Task: estimate the r²SCAN result for Sn replacing Cu at the coincidence-site interface joining the Al-terminated (001) face of θ-CuAl2 to the (001) face of TiN (solute coverage 1 atom per 0.72 nm², 1:4 coincidence cell, 0° rotation, TiN strained 0.3% and 0.3%) (remark: not checked against measurements; an idealized interface, with no sites tried inside the TiN).
Answer: energy change on moving a substitutional solute atom from bulk CuAl2 to the TiN fracture surface -0.57 eV